Computed values

1. Au3NbSe3Te in R3m: HSE06 volume 29 Å³ per atom